TiZr$_2$S$_5$Se (Cm), biaxial ε$_∥$ = -0.75%, (001) plane by PBE0 → theoretical VBM–CBM gap 1.8 eV
CrFe$_5$Zn$_2$ (I4/mmm) by PBEsol+SOC (remark: doubtful) → mean density of states in a window of roughly ±0.2 eV centred on E$_F$ 0.679 states/eV per atom, maximum site-projected spin moment 1.645 Bohr magnetons, largest magnitude of the atomic orbital moment μ$_L$ 0.043 Bohr magnetons
Cs$_2$SiH$_6$ (Fm-3m), +1% strain applied along the [001] axis by MS2 → theoretical VBM–CBM gap 3.0 eV
Ca2Ir4ZnSi3 (P-4m2) by r²SCAN → elastic constant C$_{33}$ 231.3 GPa, elastic constant C$_{44}$ 50.87 GPa, Poisson's ratio (Voigt–Reuss–Hill average) 0.338, v$_L$ (polycrystal) 4.947 km/s, transverse acoustic velocity v$_T$ in polycrystalline form 2.446 km/s, Θ$_D$ (elastic) 318.7 K
AgCu (P2$_1$/m), -1.5% strain applied along the [001] axis by PBEsol → mean density of states in a window of roughly ±0.2 eV centred on E$_F$ 0.311 states/eV per atom, elastic strain energy 0.860 meV/atom, σ$_{uniaxial}$ (tensile > 0) -1.156 GPa
Ti$_2$CoCuAl$_4$ (R-3m), (11-20) biaxial strain, ε$_∥$ = +1%, ε$_⊥$ = 0 by PBEsol → mean density of states in a window of roughly ±0.2 eV centred on E$_F$ 0.850 states/eV per atom, elastic strain energy 2.301 meV/atom, mean in-plane stress (negative in compression) 2.662 GPa
ferroelectric LiTaO$_3$ (R3c), +3.38% [0001]/[11-20] shear strain by r²SCAN → conduction-band effective mass 0.94 m_e
Zr2HfS2Se4 (P3m1), +1.5% biaxial strain in the (0001) plane by HSE06 → theoretical E$_g$ (direct) 1.815 eV, median photon energy of the optical transitions 4.691 eV
CaRuCoO$_6$ (P-31m) by PET-OMat-S (machine-learned potential) → volume 12 Å3/atom
K$_2$Sn$_4$SeS$_7$ (P1) by EV93 (remark: doubtful) → harmonic mean of the directional hole effective masses 3.006 m_e
SrAs$_2$Se$_3$S (P1), ordered, space group P1, 36% unlike pairs by r²SCAN → unit-cell parameter a 5.941 Å, lattice parameter b 6.049 Å, unit cell dimension c 6.211 Å, density 4.109 g cm⁻³, average nearest-neighbor distance ⟨d$_{NN}$⟩ 2.424 Å
La$_3$FeAl$_2$O$_9$ (Cmmm) by PBEsol (remark: doubtful) → volume 11 Å3/atom
Pd4Te3SeBr8 (Cm) by r2SCAN+D3(BJ) → volume 26 Å3/atom
Mo$_4$Rh$_8$Co$_3$Ru (Cm) by BEEF-vdW → total magnetic moment per atom 0.2 μB/atom
Ca$_8$Zn$_6$AlCd (Cmmm) by PET-OMat-S (machine-learned potential) → B$_0$ 31 GPa
Mn$_2$Co$_{21}$B$_6$ (Fm-3m), biaxial ε$_∥$ = -0.75%, (001) plane by r²SCAN → mean density of states in a window of roughly ±0.4 eV centred on E$_F$ 0.919 states/eV per atom, spin polarization near the Fermi level -53.27 %, maximum site-projected spin moment 3.520 Bohr magnetons